isolated neutral Zn–Ta atom pair, head-on impact, CM-frame energies, lowest electronic state obtained by scalar-relativistic CCSD(T) (remark: not checked against measurements; lacks spin-orbit coupling, which matters here) → internuclear separation at closest approach for E = 1 eV 2.184 Å, internuclear separation at closest approach for E = 3 eV 1.962 Å, internuclear separation at closest approach for E = 10 eV 1.659 Å, internuclear separation at closest approach for E = 30 eV 1.376 Å, internuclear separation at closest approach for E = 100 eV 1.098 Å
isolated neutral Mo–Re atom pair, head-on impact, CM-frame energies, lowest electronic state obtained by scalar-relativistic MP2 (remark: not checked against measurements) → internuclear separation at closest approach for E = 300 eV 0.939 Å, internuclear separation at closest approach for E = 1000 eV 0.713 Å, internuclear separation at closest approach for E = 3000 eV 0.525 Å
isolated neutral O–Ne atom pair, head-on impact, CM-frame energies, lowest electronic state obtained by scalar-relativistic CCSD(T) (remark: not checked against measurements) → internuclear separation at closest approach for E = 1 eV 1.777 Å, internuclear separation at closest approach for E = 3 eV 1.526 Å, internuclear separation at closest approach for E = 10 eV 1.085 Å, internuclear separation at closest approach for E = 30 eV 0.845 Å, internuclear separation at closest approach for E = 100 eV 0.629 Å, internuclear separation at closest approach for E = 300 eV 0.4514 Å
isolated neutral Ni–W atom pair, head-on impact, CM-frame energies, lowest electronic state obtained by scalar-relativistic ωB97M-V (remark: not checked against measurements) → internuclear separation at closest approach for E = 300 eV 0.851 Å, internuclear separation at closest approach for E = 1000 eV 0.645 Å, internuclear separation at closest approach for E = 3000 eV 0.4712 Å